Simulation summary

With r2SCAN on r2SCAN+rVV10 geometries, we obtain for the reaction Si-CH3 + H2S → Si-SH + CH4 of one molecule with one Si-CH3 bond in low-k organosilicate glass (SiCOH) with a 1:3 CH3:Si ratio (Si30C10O55H30 supercell) (site selected as typical, Si–C distance 1.84 Å, first shell of 3 O and 1 C for the attacked Si, 3 H and 1 Si for the leaving C, Si–C–neighbor angles 107°, 113°, 114°) (remark: the same calculation in r2SCAN+rVV10 missed its lab check on reaction energies; the glass is a bond-switching model) a net reaction energy (zero at infinitely separated molecule and glass, byproduct evolved as free gas, exothermic negative) of -0.57 eV.
Calculations on a molybdenum interstitial (Mo_i) in HfB2 (hafnium boride) (space group P6/mmm) with RPBE on r2SCAN geometries (remark: not checked against measurements; may not be converged with the cell's size; it pushes an atom of B off its site) yield a heat of solution of Mo from bulk molybdenum of 12.44 eV.
Calculations on the tin–gold complex (SnSi–AuSi) in Si (charge +1, spin 1, about C3v symmetry, nucleus: Si with 4 Si at 2.34 to 2.36 Å, 3.91 Å from the atom with the most spin, mean of 6 alike) with DD-PBE0 on HSE06 geometries (remark: the ground state is unsure; the isotropic part lacks core polarization) yield a ²⁹Si isotropic hf coupling (A_xx + A_yy + A_zz)/3 of -2.83 MHz and an A_dip(²⁹Si) (A∥ = A_iso + 2A_dip) of -1.97 MHz.
With rev-vdW-DF2, we obtain for the reaction Hf(NH2)F* → HfF* + NH2* on Hf/N-terminated HfN(100) (remark: this method missed its lab check) an activation energy from the adsorbed reactant of 1.52 eV.
With HSE06, we obtain for Ag on Si's site in 3C-SiC (space group F-43m) (3C polytype, charge -2, spin 1/2, about C3v symmetry, nucleus: Si with 4 C at 1.84 to 1.91 Å, 1.84 Å from the atom with the most spin, mean of 3 alike) (remark: the isotropic part lacks core polarization) an eigenvalue of A(²⁹Si) closest to zero of 22.3 MHz, a median-magnitude eigenvalue of A(²⁹Si) of 22.5 MHz and a silicon-29 hyperfine interaction along the principal axis of strongest coupling of 23.2 MHz.
Calculations on N on O's site next to Na on Mg's site in MgO (space group Fm-3m) (charge +3, spin 1/2, about C1 symmetry, nucleus: O with 1 N at 1.37 Å and 6 Mg at 2.18 to 2.47 Å, 1.37 Å from the atom with the most spin) with HSE06 yield a Fermi contact hyperfine coupling a_iso of ¹⁷O of -16.3 MHz, a ¹⁷O anisotropic hfi parameter (A∥ − a)/2 of -28.1 MHz, a quadrupolar coupling constant χ of oxygen-17 of -12.6 MHz, a nuclear quadrupole coupling asymmetry η of 0.34, a N↑ − N↓ in the atom's Voronoi cell of 0.147 electrons and a N_s↑ − N_s↓ in the atom's PAW sphere of 0.003 electrons.
With r2SCAN+rVV10 on r2SCAN geometries, we obtain for one extra Ir atom in carbon-doped silicon oxide (SiCOH) with a 1:3 methyl-to-Si ratio (total cell charge 0, mean over cells of the lowest-energy site) (remark: not checked against measurements; the glass is a bond-switching model) an incorporation energy with respect to bulk Ir of 4.04 eV and an insertion energy relative to an isolated Ir atom of -3.53 eV.
Calculations on a Zn atom (bonded to 3 O; to 4 O without the defect; 1.79 Å from the defect) at an O vacancy (charge 0; the missing O was bonded to 1 Ga and 2 Zn; nearest metals Ga at 1.5 Å, Zn at 1.6 Å, Zn at 1.8 Å, Zn at 2.9 Å and Zn at 3.8 Å) in Ga-Zn-O in the amorphous phase (Ga:Zn at. ratio 1:1) with r2SCAN (remark: not checked against measurements; a learned potential made the glass; with the core hole its sign may differ) yield a Zn 1s XPS binding energy shift (initial-state approximation) referenced to the mean of all Zn sites in the defect-free film of 0.36 eV and an initial-state contribution to the Zn 1s binding energy shift, referenced to the same atom with no defect present of 0.92 eV.
Calculations on (100) cleavage through a layer of interstitial B in Mo (space group Im-3m) (1 B per 4 primitive in-plane unit cells (planar density 2.52 × 10¹⁴ cm⁻²), electrically neutral cell, fracture plane between layers initially 1.58 Å apart) with r2SCAN (remark: r2SCAN probably overstates the clean faces' magnetism) yield a largest local moment μ_max for a cleavage gap opened by 1.4 Å without relaxation of 0.50 Bohr magnetons, a largest local moment μ_max for a cleavage gap opened by 2.2 Å without relaxation of 0.78 Bohr magnetons and a maximum atomic moment m_max in the large-separation limit of rigid cleavage of 0.78 Bohr magnetons.
Calculations on tin incorporated on the phosphorus sublattice (SnP) in GaP (gallium phosphide) (charge 0, spin 1/2, about C1 symmetry, nucleus: Ga with 3 P at 2.35 to 2.36 Å and 1 Sn at 2.52 Å, 2.52 Å from the atom with the most spin) with r2SCAN on HSE06 geometries yield a N↑ − N↓ in the atom's Voronoi cell of 0.002 electrons.
Calculations on an O vacancy (charge 0; 3.2 Å into the amorphous HfO2 from the interface; nearest its centre are Hf at 1.9 Å, Hf at 1.9 Å and Hf at 2.4 Å) in a stack of amorphous HfO2/monolayer WS2 stack with PBEsol on HSE06+D3(BJ) geometries (remark: atoms' shifts narrowly missed their lab check; one small model of the interface) yield a defect-induced initial-state ΔE_B(Hf 4f) for one atom at a distance of 3.5 Å from the defect center of 0.04 eV and a defect-induced initial-state ΔE_B(O 1s) for one atom at a distance of 3.6 Å from the defect center of 0.02 eV.
With PBEsol on rescaled r2SCAN geometries, we obtain for a self-supporting film (orientation (100), thickness 0.63 nm) of intermetallic Cu3Al (space group Pmmn) (a shorter than b, 3 atomic layers, 300 K, current along [001]) (remark: not checked against measurements) a ballistic conductance per unit width of 8.20 G₀/nm, an area-normalized ballistic conductance of 1.01 ×10¹⁵ S/m², a ballistic conductance per unit area relative to bulk of 1.06 and a (σ/τ)/(σ/τ)_bulk at equal constant τ of 1.06.